orthorhombic GeSi5 in #44, (100)-oriented surface, d_slab = 7.8 Å, hydrogen termination | SCAN | calculated bandgap energy: 1.44 eV